First-principles data

r2SCAN predicts that a Ga atom (bonded to 4 O; to 5 O without the defect; 2.28 Å from the defect) at interstitial H (charge +1; as a hydroxyl; nearest metals Ga at 2.3 Å, Ga at 2.6 Å, Ga at 2.8 Å, Ga at 2.8 Å and Ga at 2.8 Å) in non-crystalline In-Ga oxide of metal composition In:Ga = 1:5 (remark: not checked against measurements; a learned potential made the glass; without the cell's charged background, about 0.2 eV higher per unit of positive charge; with the core hole its sign may differ) has an initial-state Ga 1s binding-energy shift (relative to its element's mean in the defect-free film) of 0.36 eV and an initial-state Ga 1s binding-energy shift (relative to the same atom without the defect) of 0.28 eV.
r2SCAN gives a Ga atom (bonded to 5 O; 3.73 Å from the defect) at interstitial H (charge +1; as a hydroxyl; nearest metals Ga at 2.5 Å, Ga at 2.5 Å, Ga at 2.8 Å, Zn at 3.1 Å and Zn at 3.3 Å) in non-crystalline Ga-Zn oxide of metal composition Ga:Zn = 5:1 (remark: not checked against measurements; a learned potential made the glass; without the cell's charged background, about 0.2 eV higher per unit of positive charge; with the core hole its sign may differ) an initial-state Ga 1s binding-energy shift (relative to its element's mean in the defect-free film) of 0.21 eV and an initial-state Ga 1s binding-energy shift (relative to the same atom without the defect) of 0.10 eV.